First-principles data

Task: estimate the r2SCAN meta-GGA result for a GaN channel with an amorphous Mg0.7Al0.3O1.15 dielectric (remark: a learned potential made the glass).
Answer: gate insulator density ρ_ins 2.891 g/cm^3 and optical dielectric constant of the insulator 2.761

Q: What does r2SCAN meta-GGA give for a GaN channel with an amorphous La0.8Mg0.2O1.4 dielectric (remark: a learned potential made the glass)?
A: The gate insulator density ρ_ins is 5.582 g/cm^3 and the optical dielectric constant of the insulator is 3.969.

Q: What does r2SCAN meta-GGA give for a single-layer WS2 channel with an amorphous SiO1.45N0.36 dielectric (remark: a learned potential made the glass; this method failed its lab check)?
A: The gate insulator density ρ_ins is 2.407 g/cm^3 and the optical dielectric constant of the insulator is 2.474.

Task: estimate the r2SCAN meta-GGA result for a 4H-SiC channel with an amorphous Ta0.8Nd0.2O2.3 dielectric (remark: a learned potential made the glass).
Answer: gate insulator density ρ_ins 7.244 g/cm^3 and optical dielectric constant of the insulator 4.042

Q: What does r2SCAN meta-GGA give for a Ge channel with an amorphous HfO2 dielectric (remark: a learned potential made the glass; this method failed its lab check)?
A: The gate insulator density ρ_ins is 8.912 g/cm^3 and the optical dielectric constant of the insulator is 4.128.

Task: estimate the r2SCAN meta-GGA result for amorphous GaYO3 on SiGe (remark: a learned potential made the glass; this method failed its lab check).
Answer: gate insulator density ρ_ins 4.961 g/cm^3 and optical dielectric constant of the insulator 3.523

Q: What does r2SCAN meta-GGA give for a GaN channel with an amorphous Mg0.6Ti0.4O1.4 dielectric (remark: a learned potential made the glass)?
A: The gate insulator density ρ_ins is 3.265 g/cm^3 and the optical dielectric constant of the insulator is 3.624.

Q: What does r2SCAN meta-GGA give for a GaN channel with an amorphous Ta0.8La0.2O2.3 dielectric (remark: a learned potential made the glass)?
A: The gate insulator density ρ_ins is 6.934 g/cm^3 and the optical dielectric constant of the insulator is 3.995.

Q: What does r2SCAN meta-GGA give for a GaN channel with an amorphous Hf0.8Sr0.2O1.54N0.17 dielectric (remark: a learned potential made the glass)?
A: The gate insulator density ρ_ins is 7.893 g/cm^3 and the optical dielectric constant of the insulator is 4.000.

Task: estimate the r2SCAN meta-GGA result for amorphous La0.8Be0.2O1.4 on 4H-SiC (remark: a learned potential made the glass).
Answer: gate insulator density ρ_ins 5.790 g/cm^3 and optical dielectric constant of the insulator 4.056

Q: What does r2SCAN meta-GGA give for a single-layer MoSe2 channel with an amorphous Dy0.6Al0.4O0.91N0.39 dielectric (remark: a learned potential made the glass; this method failed its lab check)?
A: The gate insulator density ρ_ins is 6.640 g/cm^3 and the optical dielectric constant of the insulator is 4.126.

Q: What does r2SCAN meta-GGA give for a 4H-SiC channel with an amorphous B2Ti2O7 dielectric (remark: a learned potential made the glass)?
A: The gate insulator density ρ_ins is 2.398 g/cm^3 and the optical dielectric constant of the insulator is 3.129.

Q: What does r2SCAN meta-GGA give for a GaN channel with an amorphous La0.6Al0.4O1.5 dielectric (remark: a learned potential made the glass)?
A: The gate insulator density ρ_ins is 5.110 g/cm^3 and the optical dielectric constant of the insulator is 3.589.

Q: What does r2SCAN meta-GGA give for amorphous Hf0.7In0.3O1.85 on 4H-SiC (remark: a learned potential made the glass)?
A: The gate insulator density ρ_ins is 8.257 g/cm^3 and the optical dielectric constant of the insulator is 4.068.

Q: What does r2SCAN meta-GGA give for an AlGaAs2 channel with an amorphous Zr0.9Y0.1O1.95 dielectric (remark: a learned potential made the glass; this method failed its lab check)?
A: The gate insulator density ρ_ins is 5.237 g/cm^3 and the optical dielectric constant of the insulator is 4.391.

Task: estimate the r2SCAN meta-GGA result for a GaN channel with an amorphous Hf0.8Nb0.2O2.1 dielectric (remark: a learned potential made the glass).
Answer: gate insulator density ρ_ins 7.514 g/cm^3 and optical dielectric constant of the insulator 4.025

Task: estimate the r2SCAN meta-GGA result for a GaN channel with an amorphous Mg2Sc2O5 dielectric (remark: a learned potential made the glass).
Answer: gate insulator density ρ_ins 3.302 g/cm^3 and optical dielectric constant of the insulator 3.541

Task: estimate the r2SCAN meta-GGA result for an InGaSb2 channel with an amorphous AlTaO4 dielectric (remark: a learned potential made the glass; this method failed its lab check).
Answer: gate insulator density ρ_ins 5.260 g/cm^3 and optical dielectric constant of the insulator 3.216

Q: What does r2SCAN meta-GGA give for amorphous Zr1O1.45N0.36 on GaN (remark: a learned potential made the glass)?
A: The gate insulator density ρ_ins is 5.311 g/cm^3 and the optical dielectric constant of the insulator is 5.245.

Task: estimate the r2SCAN meta-GGA result for amorphous Ge0.9Al0.1O1.95 on 4H-SiC (remark: a learned potential made the glass).
Answer: gate insulator density ρ_ins 3.483 g/cm^3 and optical dielectric constant of the insulator 2.551

Task: estimate the r2SCAN meta-GGA result for a 4H-SiC channel with an amorphous La0.6Hf0.4O1.46N0.16 dielectric (remark: a learned potential made the glass).
Answer: gate insulator density ρ_ins 7.251 g/cm^3 and optical dielectric constant of the insulator 4.419

Task: estimate the r2SCAN meta-GGA result for a 4H-SiC channel with an amorphous Mg0.8Si0.2O0.87N0.22 dielectric (remark: a learned potential made the glass).
Answer: gate insulator density ρ_ins 2.821 g/cm^3 and optical dielectric constant of the insulator 3.033

Q: What does r2SCAN meta-GGA give for an InGaAs2 channel with an amorphous Zr0.6Si0.4O2 dielectric (remark: a learned potential made the glass; this method failed its lab check)?
A: The gate insulator density ρ_ins is 3.829 g/cm^3 and the optical dielectric constant of the insulator is 3.316.

Task: estimate the r2SCAN meta-GGA result for a Si channel with an amorphous La0.9Sr0.1O1.45 dielectric (remark: a learned potential made the glass; this method failed its lab check).
Answer: gate insulator density ρ_ins 5.622 g/cm^3 and optical dielectric constant of the insulator 3.920

Q: What does r2SCAN meta-GGA give for a SiGe3 channel with an amorphous TaO2.14N0.24 dielectric (remark: a learned potential made the glass; this method failed its lab check)?
A: The gate insulator density ρ_ins is 7.272 g/cm^3 and the optical dielectric constant of the insulator is 4.329.

Q: What does r2SCAN meta-GGA give for a single-layer WS2 channel with an amorphous Sr0.7Zr0.3O1.3 dielectric (remark: a learned potential made the glass; this method failed its lab check)?
A: The gate insulator density ρ_ins is 4.426 g/cm^3 and the optical dielectric constant of the insulator is 3.360.

Task: estimate the r2SCAN meta-GGA result for a SiGe3 channel with an amorphous Hf0.6Zr0.4O2 dielectric (remark: a learned potential made the glass; this method failed its lab check).
Answer: gate insulator density ρ_ins 7.466 g/cm^3 and optical dielectric constant of the insulator 4.256

Q: What does r2SCAN meta-GGA give for a 4H-SiC channel with an amorphous La0.8Zr0.2O1.16N0.29 dielectric (remark: a learned potential made the glass)?
A: The gate insulator density ρ_ins is 5.747 g/cm^3 and the optical dielectric constant of the insulator is 4.715.

Q: What does r2SCAN meta-GGA give for a 4H-SiC channel with an amorphous Si0.9Ta0.1O1.76N0.2 dielectric (remark: a learned potential made the glass)?
A: The gate insulator density ρ_ins is 2.777 g/cm^3 and the optical dielectric constant of the insulator is 2.372.

Task: estimate the r2SCAN meta-GGA result for amorphous GaNdO3 on 4H-SiC (remark: a learned potential made the glass).
Answer: gate insulator density ρ_ins 6.000 g/cm^3 and optical dielectric constant of the insulator 3.758

Task: estimate the r2SCAN meta-GGA result for a SiGe channel with an amorphous AlLuO3 dielectric (remark: a learned potential made the glass; this method failed its lab check).
Answer: gate insulator density ρ_ins 6.543 g/cm^3 and optical dielectric constant of the insulator 3.216

Task: estimate the r2SCAN meta-GGA result for amorphous Ta0.7Sr0.3O2.05 on Ge (remark: a learned potential made the glass; this method failed its lab check).
Answer: gate insulator density ρ_ins 6.343 g/cm^3 and optical dielectric constant of the insulator 3.508